Simulation summary

Ga1 Pd1 Sr2 (space group R3m, no. 160) | r²SCAN | hyperbolic window width ΔE 0.00 eV | metric chroma (C*) 7 | lightness L* 81 | CIELAB a* 2 | CIE b* 7 | minimum plasma energy over polarizations 3.68 eV
TaV2W2Si10 (space group P6222) | r²SCAN | hyperbolic window width ΔE 0.00 eV | metric chroma (C*) 3 | lightness L* 76.7 | CIELAB a* -1 | CIE b* 3 | minimum plasma energy over polarizations 1.46 eV
Hf6 O1 Sn2 (space group P4/mnc, no. 128) | r²SCAN | hyperbolic window width ΔE 0.00 eV | metric chroma (C*) 7 | lightness L* 77.4 | CIELAB a* 5 | CIE b* 5 | minimum plasma energy over polarizations 2.36 eV
Ga1 N4 Ta3 (space group Pm-3m, no. 221) | r²SCAN | hyperbolic window width ΔE 0.00 eV | metric chroma (C*) 5 | lightness L* 96 | CIELAB a* -1 | CIE b* 5 | minimum plasma energy over polarizations 8.76 eV
Ge1 La1 Pt1 Si1 (space group Cmcm, no. 63) | r²SCAN | hyperbolic window width ΔE 0.00 eV | metric chroma (C*) 3 | lightness L* 74 | CIELAB a* -1 | CIE b* 3 | minimum plasma energy over polarizations 3.30 eV
Sr3YIr8 (space group R3m) | r²SCAN | hyperbolic window width ΔE 0.00 eV | metric chroma (C*) 6 | lightness L* 88 | CIELAB a* -2 | CIE b* 6 | minimum plasma energy over polarizations 2.82 eV
Ca2RuGe2 (space group C2/m) | r2SCAN+rVV10 | hyperbolic window width ΔE 0.00 eV | metric chroma (C*) 3 | lightness L* 71 | CIELAB a* 2 | CIE b* -2 | minimum plasma energy over polarizations 1.97 eV
Mo2 Ta1 (space group I4/mmm, no. 139) | r²SCAN | hyperbolic window width ΔE 0.00 eV | metric chroma (C*) 4 | lightness L* 79 | CIELAB a* 3 | CIE b* -3 | minimum plasma energy over polarizations 6.58 eV
PdSe2 (space group Pa-3) | r²SCAN | hyperbolic window width ΔE 0.00 eV | minimum plasma energy over polarizations 3.42 eV | ratio of the second-largest to the largest principal plasma energy 1
SrIrIn4 (space group Pmma) | r²SCAN | hyperbolic window width ΔE 0.00 eV | metric chroma (C*) 3 | lightness L* 83 | CIELAB a* -2 | CIE b* 3 | minimum plasma energy over polarizations 2.96 eV
In4SbTe3 (space group I4/mmm) | r2SCAN+rVV10 | hyperbolic window width ΔE 0.00 eV | metric chroma (C*) 8 | lightness L* 77 | CIELAB a* -1 | CIE b* -8 | minimum plasma energy over polarizations 6.02 eV
C1 Co2 W4 (space group Fd-3m, no. 227) | r²SCAN | hyperbolic window width ΔE 0.00 eV | metric chroma (C*) 2 | lightness L* 78.9 | CIELAB a* 0.00 | CIE b* 2 | minimum plasma energy over polarizations 2.86 eV